First-principles data

Formula & Symmetry & System & Method & Remark & Result \\
\hline
In3SbSe2 & I4/mmm & neutral indium-on-selenium antisite defect, 30-atom simulation cell & DFT-PBEsol & - & DOS near EF (about ±0.4 eV) 0.310 states/eV per atom \\
Si11C & P-4m2 & neutral missing carbon atom, 48-atom simulation cell & DFT-HSE06 & - & DOS near EF (about ±0.4 eV) 0.036 states/eV per atom \\
Zr2V3W & R-3m & - & DFT-r2SCAN & - & DOS near EF (about ±0.4 eV) 1.359 states/eV per atom \\
Hf3CoSi3 & C2/m & - & LAK & doubtful: the average over energy may be far from the value at the Fermi level itself, and can even change the other way & DOS near EF (about ±0.4 eV) 0.449 states/eV per atom \\
RhPd7 & Fm-3m & platinum-for-rhodium substitution, 1/4 substitution & HSEsol & - & DOS near EF (about ±0.4 eV) 1.171 states/eV per atom \\
Fe5CoNi4 & P4/mmm & zinc-for-iron substitution (site 2 of 3), 20% Zn doping & DFT-PBEsol & - & DOS near EF (about ±0.4 eV) 0.914 states/eV per atom; spin polarization around the Fermi energy -24.23 %; net spin magnetization integrated over the cell 13.28 μB; highest spin moment of any atom 2.613 μB \\
HfZr2TiN4 & C2/m & neutral missing nitrogen atom (next to 1 Hf, 2 Ti and 3 Zr), 32-atom simulation cell & DFT-r2SCAN & - & DOS near EF (about ±0.4 eV) 0.373 states/eV per atom \\
Ti2MoC2Si & P6_3mc & - & DFT-r2SCAN & - & DOS near EF (about ±0.4 eV) 0.336 states/eV per atom \\
Hf2Zn3In & Fmmm & neutral Zn vacancy (next to 6 Hf, 1 In and 4 Zn), 36-atom cell & N12 & - & DOS near EF (about ±0.4 eV) 0.541 states/eV per atom \\
AuTlSb & Pna21 & neutral Tl vacancy (site 2 of 2), 24-atom cell & rev-vdW-DF2 & - & DOS near EF (about ±0.4 eV) 0.332 states/eV per atom \\
NbW3S6Te2 & Cm & neutral missing sulfur atom (site 4 of 6), 24-atom simulation cell & DFT-r2SCAN & - & DOS near EF (about ±0.4 eV) 0.348 states/eV per atom \\
alpha-MoB2 & P6/mmm & - & MS0 & - & DOS near EF (about ±0.4 eV) 0.476 states/eV per atom \\
tetragonal U3Si & - & germanium-for-silicon substitution, 25% Ge doping & DFT-HSE06 & - & DOS near EF (about ±0.4 eV) 1.101 states/eV per atom \\
CoAuSn6 & R-3 & platinum-for-gold substitution, 1/4 substitution & DFT-r2SCAN & - & DOS near EF (about ±0.4 eV) 0.524 states/eV per atom \\
Ru2Ni3Al2Si3 & Amm2 & - & LDA (VWN) & - & DOS near EF (about ±0.4 eV) 0.314 states/eV per atom \\
ZrAu6Ag & C2/m & neutral missing gold atom (next to 1 Ag, 8 Au and 3 Zr), 32-atom simulation cell & r²SCAN+D3(BJ)-ATM & - & DOS near EF (about ±0.4 eV) 0.390 states/eV per atom \\
Hf4ZrC2N3 & I4mm & - & DFT-r2SCAN & - & DOS near EF (about ±0.4 eV) 0.241 states/eV per atom \\
Cu11Ga3 & Pm & neutral Cu vacancy (site 3 of 6), 28-atom cell & HSE12s & - & DOS near EF (about ±0.4 eV) 0.242 states/eV per atom \\
WReSn & I4/mmm & - & DFT-HSE06 & doubtful & DOS near EF (about ±0.4 eV) 0.234 states/eV per atom \\
Sn2Ge5C & Pm & neutral Sn vacancy (next to 2 C), 32-atom cell & DFT-HSE06 & - & DOS near EF (about ±0.4 eV) 0.180 states/eV per atom \\
Sc3RhPt3 & R-3 & gold-for-rhodium substitution (14-fold site), 1/4 substitution & DFT-HSE06 & - & DOS near EF (about ±0.4 eV) 0.391 states/eV per atom \\
Y4Zn3Ga & R-3m & - & HISS & - & DOS near EF (about ±0.4 eV) 0.519 states/eV per atom \\
Zr2Ni2P3 & P-1 & iron-for-nickel substitution (site 1 of 2), 1/8 substitution & DFT-HSE06 & - & DOS near EF (about ±0.4 eV) 0.337 states/eV per atom \\
BaAu2AlSn & P4/nmm & - & optB88-vdW & - & DOS near EF (about ±0.4 eV) 0.475 states/eV per atom \\
V2Nb2C3Si & P3m1 & Ti substituting for V (site 3 of 4), 25% Ti & TM & - & DOS near EF (about ±0.4 eV) 0.475 states/eV per atom \\
Mg3Ru3Ga2B & P31m & mercury-for-gallium substitution, 1/6 substitution & DFT-HSE06 & - & DOS near EF (about ±0.4 eV) 0.427 states/eV per atom \\
SnSi7C2 & Cm & neutral missing silicon atom (site 2 of 7), 30-atom simulation cell & DFT-r2SCAN & - & DOS near EF (about ±0.4 eV) 0.094 states/eV per atom \\
Nb2In & I4/mmm & neutral Nb vacancy, 27-atom cell & DFT-PBEsol & - & DOS near EF (about ±0.4 eV) 0.926 states/eV per atom \\
Hf2TiNi & P4/mmm & - & MS1 & - & DOS near EF (about ±0.4 eV) 1.051 states/eV per atom \\
NiIn6 & P4/mmm & lead-for-indium substitution (site 3 of 3), 1/24 substitution & r²SCAN+SOC & - & DOS near EF (about ±0.4 eV) 0.482 states/eV per atom \\
SrLaAg2Ge2 & P-3m1 & - & DFT-HSE06 & - & DOS near EF (about ±0.4 eV) 0.479 states/eV per atom \\
A15 Cr3Rh & Pm-3n & Ni substituting for Cr, 1 in 24 & DFT-HSE06 & doubtful: the cells may differ in a second way, such as a distortion that only some of them made, so their differences needn't come from the stated change & DOS near EF (about ±0.4 eV) 0.746 states/eV per atom \\